DFT results

According to HSE06, Ge on Al's site next to Zn on Al's site in alpha-Al2O3 in R-3c (charge -1, spin 1/2, about C3 symmetry, nucleus: O with 2 Al at 1.83 Å, 1 Ge at 1.99 Å and 1 Zn at 2.22 Å, 1.99 Å from the atom with the most spin, mean of 3 alike) (remark: this charge is never the stable one) has a net p spin on the atom (in its PAW sphere) of 0.045 electrons. At the DD-r²SCAN level, C at the O position (CO) in rock salt magnesium monoxide (total magnetization (μB): 0 for q = +4, 1 for q = +3) (remark: it has rearranged away from the named sites; one charge is never the lowest (negative U); an unsure charge correction; such values missed their lab check) shows a relaxation energy (charge +4, from the geometry of charge +3) of 2.37 eV, a Huang Rhys factor (charge +4, from the geometry of charge +3) of 31, an effective phonon energy (charge +4, along the +4/+3 configuration coordinate) of 75 meV, a relaxation energy (charge +3, from the geometry of charge +4) of 3.04 eV, a Huang Rhys factor (charge +3, from the geometry of charge +4) of 56 and an effective phonon energy (charge +3, along the +4/+3 configuration coordinate) of 51 meV. According to PBEsol, the band of the C-H stretch of CH3 bonded to O (the 3rd highest in wavenumber of 3 such; one mode per cell) at the reacting site before the step OMe* + H* → MeOH (earlier: MeOH dissociates at a bond to H) on adsorbate-free Ir(111) (1.0 nm² supercell) has a mean length of the stretching bonds of 1.146 Å. At the HSE06 level, wurtzite Al0.67Sc0.33N with As on 8.33% of the anion sites (stress-free, one quasi-random Al32Sc16N44As4 cell) (remark: the same calculation in r2SCAN+rVV10 missed its lab check) shows an optical permittivity perpendicular to c of 5.29 and an optical permittivity along c of 5.70. According to DD-r²SCAN, Na on C's site in C in Fd-3m (net spin 0 μB at charge +1 and 1 μB at charge 0, in a metastable form at charge 0) (remark: the spin is unsure; may be a broken-symmetry spin state) has a transition level above valence band (+1/0) of 1.90 eV and a transition level below conduction band (+1/0) of 3.69 eV. At the ωB97M-V/C-PCM//B3LYP-D4 level, the cleavage of the Ti–O bond by aqueous F⁻ in the Ti(OH)F2-OTi(OH)3 cluster model of TiO2 (3 additional explicit waters, etchant concentration 1 mol/L, via initial coordination of the entering group to the metal) (remark: this method missed its lab check; no saddle was found, so a constrained structure stands in for it; includes the metal's uptake of water; the metal may hold too few waters; forms with a further bridge, which can be much lower, were left out) shows a Gibbs energy of the third transition state relative to the separated reactants (Ti-O breaks, 25 °C) of -30.0 kJ/mol. According to HSE06+D3(BJ) + transition-state theory with a kT/h prefactor, an S vacancy near the interface of an amorphous HfO2 layer on a MoS2 monolayer (1.5 Å into the monolayer MoS2 from interface 1, total charge +2, reaction: H in the S vacancy + H on a nearby anion → the vacancy + H2) (remark: one path at one site in one model; the H2 is bound to the site; not checked against measurements) has a log10 of the zero-point-corrected forward rate per second (at 125 °C) of 9.7 and a log10 of the zero-point-corrected forward rate per second (at 400 °C) of 11.2. According to r²SCAN, polar Pca2₁ Hf0.5Zr0.5O2 with cation-site fractions of 6.25% Ca and 12.5% Ta (fully relaxed, one Hf13Zr13Ta4Ca2O64 SQS, lowest unconstrained polarization switching pathway found for 32 f.u.) (remark: not checked against measurements) has a switching barrier of 38.2 meV per formula unit. According to r²SCAN, an O atom (bonded to 4 Zn; 2.70 Å from the defect) at interstitial H (charge -1; as H on metal; nearest metals Zn at 1.7 Å, Zn at 1.7 Å, Zn at 1.9 Å, Zn at 3.1 Å and Zn at 3.2 Å) in amorphous In-Zn-O with In:Zn = 1:5 (remark: such values missed their lab check; a learned potential made the glass; usually not the lowest form at this charge; the sign means little, as η is near 1) has a quadrupole coupling C_Q of ¹⁷O of 2.42 MHz and a field-gradient asymmetry η of 0.98. At the r²SCAN level, the Ti–Si complex (TiSi–SiC) in 4H-carborundum (most stable configuration of each charge state) (remark: not checked against measurements) shows a relaxation volume (charge 0) of 19.0 Å³, a slope of the formation energy with tensile biaxial strain in the (001) plane (charge 0) of -636 meV/% and a slope of the formation energy with tensile strain under uniaxial stress along [100] (charge 0) of -254 meV/%. At the HSE06 ΔSCF on r²SCAN geometries level, an In atom (with a share of the trapped electrons; neighbours O at 2.09, 2.12, 2.12 and 2.20 Å; nearest metal Ga at 2.81 Å; 2.05 Å from the defect) at an O vacancy with one H 2.5 Å away (charge -1; as H on metal; the missing O was bonded to 3 In and 1 Ga; the metals nearest to the vacant site are Ga at 1.6 Å, In at 2.1 Å, In at 2.2 Å, In at 2.4 Å and In at 3.6 Å) in amorphous multicomponent oxide with In, Ga and Zn cations in a mole ratio of 10:1:1 (remark: not checked against measurements; a learned potential made the glass; the structure isn't a minimum in HSE06; metals trap two of the electrons, and in HSE06 such forms are almost never as stable as charge +1; without the cell's charged background, about 0.2 eV higher per unit of positive charge) shows a core-level In 3d binding-energy shift (relative to its element's mean in the defect-free film) of -0.18 eV. According to RPBE//r²SCAN+rVV10, the etch step (*Si)(*SiH)2SiI + I2(g) → (*Si)(*SiH)SiI2 + *SiHI (I2 breaking the Si-Si chain bond) on Si(110):H (1 H per top Si) (1.25 nm² supercell) (remark: r2SCAN+rVV10 missed its lab check on barriers; a lower path may exist) has an activation barrier (from the adsorbed state) of 2.94 eV, a transition-state energy (relative to the separated reactants) of 2.92 eV and a reverse barrier of 0.41 eV.